Formula & Case & Theory & Remark & q$_{Bader}$(reacting O) at the TS [e] & q$_{Bader}$(reacting H) at the TS [e] & q$_{Bader}$(reacting Zn) at the TS [e] & q$_{Bader}$(reacting C) at the TS [e] \\
\hline
α-cristobalite SiO$_{2}$(101) surface with 4.9 single silanol groups/nm² & reaction B-O-H* + ZnEt2 → B-O-ZnEt* + C2H6 (next cycle's ligand exchange; following O-H* + BCl3 → O-BCl2* + HCl and then O-BCl2* + H2O → O-BCl(OH)* + HCl and then O-BCl(OH)* + H2O → O-B(OH)2* + HCl; the grafted B is bonded to one O of the surface), 1.63 nm² cell & r²SCAN+rVV10 & charges from the smooth valence density & -1.46 & 0.42 & 0.93 & -0.40 \\